Calculated properties

[ωB97X-D3(BJ)] MoI₄ + HCOOH → Mo(HCOO)I₃ + HI protolysis transition state in the gas phase, reaction in the triplet state: breaking molybdenum–iodine bond distance = 2.86 angstrom, order of the breaking molybdenum-iodine bond from Mayer analysis = 0.56, breaking hydrogen–oxygen bond distance = 1.75 angstrom, order of the breaking hydrogen-oxygen bond from Mayer analysis = 0.08, Mo···O separation in the nascent bond = 1.94 angstrom, Mayer bond order of the forming Mo-O bond = 0.69
[ωB97X-V] the transition state of the gas-phase silylation MoI4 + SiH2Cl2 → Mo(SiHCl2)I3 + HI, triplet path: breaking molybdenum–iodine bond distance = 2.90 angstrom, order of the breaking molybdenum-iodine bond from Mayer analysis = 0.70, breaking hydrogen–silicon bond distance = 2.01 angstrom, order of the breaking hydrogen-silicon bond from Mayer analysis = 0.14, Mo···Si separation in the nascent bond = 2.63 angstrom, Mayer bond order of the forming Mo-Si bond = 0.76